Calculated properties

Formula & Case & Method & Remark & Result \\
\hline
bare Cu(111) & reaction C6H9* + H2 → BuCCH + H* at a full inhibitor layer of 1-hexyne (bound by BuCCH → C6H9* + ½ H2; 6.1 per nm²), 1.48 nm² cell & r2SCAN+rVV10 & - & Bader charge of the reacting C atom at the transition state -0.13 e \\
uncovered cubic TaN(100) in a distorted form & reaction Hf(NMe2)4 → C8H23HfN4* + H* (by C-H scission, on the surface's metal atoms; Hf(NMe2)4 = tetrakis(dimethylamido)hafnium) at a full inhibitor layer of 3-hexyne (bound by hexyne → C6H9* + ½ H2; 3.2 per nm²), surface cell area 1.54 nm² & r2SCAN+rVV10 & the ideal slab's distortion is peculiar to this cell & Bader charge of the reacting C atom at the transition state 0.61 e; Bader charge of the reacting H atom at the transition state -0.35 e \\